Crystal  Symmetry  Case  Theory  Remark  Result
ordered Sn₀.₅Ge₀.₅Se₀.₂₅Te₀.₇₅  Cm  uniaxial strain ε = +0.8% along [001]  PBE  -  energy relative to the unstrained structure 0.149 meV per atom; applied uniaxial stress (σ > 0 for tension) 0.200 GPa
Fe₂CoAl  P4/mmm  shear strain of +1.5% between the [110] and [001] directions  EAM (force field)  doubtful: it relaxed to a cell whose proportions differ from the given one's by over 8%  energy relative to the unstrained structure 0.793 meV per atom; shear stress component 1.357 GPa